## InGaAl4P2As4 (space group Cm)
GFN1-xTB (tight binding) results
volume per atom: 22.4 A^3/atom

## RbNa2TaSe4 (space group I-42m)
r2SCAN+D3(BJ)-ATM results
volume per atom: 31.1 A^3/atom